## LiNbO3-type zinc metastannate, under uniaxial strain of +3% in the [1-100] direction
HSE results
calculated band gap: 3.0 eV
measured: unstrained ZnSnO3 (R3c): band gap 3.4 eV